First-principles data

TlSr(CO3)F in P-6m2 by r²SCAN, static, by perturbation theory -> static powder d_eff 1.67 pm/V, maximum static SHG coefficient for parallel polarizations 2.42 pm/V